Calculated properties

HfTi2Pd4Sb4 [I-42m] | r2SCAN | refractive indices for light polarised (across c): 4.392 | refractive indices for light polarised (along c): 4.383